DFT results

| Crystal | System | Functional | Average distance between the defect P atom and 2 neighboring Al atoms [Å] |
|---|---|---|---|
| α-aluminum oxide | P<sub>O</sub>, q = 0, point group C2 | HSE06 at r2SCAN's lattice | 2.108 |